1. LaYAl2O6 in P-3m1, trigonal: PBE conduction-band effective mass 0.40 m0
2. Hf3N2O3 in Cmcm, orthorhombic, -2.25% uniaxial strain along [100], other dimensions held: PBEsol conduction-band effective mass 0.82 m0
3. zinc metasilicate in R32, rhombohedral, -2% uniaxial strain along [0001]: PBEsol conduction-band effective mass 0.32 m0
4. ordered CdS0.2Se0.8 in R3m, rhombohedral: LDA conduction-band effective mass 0.04 m0
5. InGaAlAs3 in P3m1, trigonal: LAK conduction-band effective mass 0.07 m0
6. In8GeSiO16 in P-1, triclinic, at 2 GPa: PBEsol conduction-band effective mass 0.21 m0
7. Ga2AlN3 in Cmc21, orthorhombic, -1.6% biaxial strain in the (001) plane: PBEsol conduction-band effective mass 0.24 m0
8. Y2Sc3InN6 in Cm, -1.2% biaxial strain in the (001) plane: PBE conduction-band effective mass 0.26 m0
9. LaPb2TaO6 in C2/m, monoclinic: LAK conduction-band effective mass 0.39 m0
10. ordered Ge1.5Si1.5N4 in Pm, monoclinic, -1.5% biaxial strain in the (001) plane: PBEsol conduction-band effective mass 0.37 m0
11. Ge2SiN4 in I-42d, tetragonal, -1% biaxial strain in the (001) plane: PBEsol conduction-band effective mass 0.31 m0
12. ordered Hf0.25Ti0.75O2 in P2/m, monoclinic, -1.5% biaxial strain in the (100) plane: PBE+U (remark: doubtful) conduction-band effective mass 0.81 m0